DFT results

r²SCAN gives chalcopyrite MgSiN2 (I-42d) a mean atomic volume of 11 A^3/atom.
LDA gives trigonal ZrGeC₂ (P3m1) a mean atomic volume of 14 A^3/atom.
r²SCAN+D3(BJ)-ATM gives orthorhombic Ti₂NbIr (Ama2) a mean atomic volume of 16 A^3/atom.
PBEsol gives orthorhombic Cu₂SOH₂ (Pmn2₁) a mean atomic volume of 13 A^3/atom.
r²SCAN gives tetragonal CsLiZnS₂ (I-4m2) a mean atomic volume of 23 A^3/atom.
PET-OMAD-S (machine-learned potential) predicts that cubic TaSn (P2₁3) has a mean atomic volume of 20 A^3/atom.
r²SCAN predicts that CuAu-ordered In₀.₅Ga₀.₅Sb (P-4m2) has a mean atomic volume of 32 A^3/atom.
r²SCAN+rVV10 gives B2 PdAl (Pm-3m) (+2.4% biaxial strain in the (001) plane) (remark: doubtful: the k-mesh, or the interpolation on it, may be too coarse) a mean atomic volume of 14 A^3/atom.